Simulation summary

We ran BEEF-vdW on Al4Zr5Y (space group #123) (remark: doubtful: the average over energy may be far from the value at the Fermi level itself, and can even change the other way) and found that its density of electronic states g(E) within roughly 0.2 eV on either side of the Fermi level is 0.967 states/eV per atom.
We ran GGA-PBEsol on Zr2Cu2Ag2InAl (space group P-4m2) and found that its ΔEf is -0.23 eV/atom.
We ran r²SCAN+rVV10 on Ti2VHfS8 (space group #156) (remark: doubtful: two programs disagree under rVV10) and found that its lattice parameter c is 22.98 Å.
When Sn2PtEuSi (space group #107) is calculated with r²SCAN, the incompressibility is 83 GPa.